First-principles data

Q: What does PBEsol+SOC give for Li2MoF6 in P312 (-0.5% biaxial strain in the (0001) plane)?
A: The density of states within about 0.2 eV of the Fermi level is 0.830 states/eV per atom, the largest spin moment on one atom is 1.673 μB and the largest orbital moment on one atom, in size is 0.257 μB.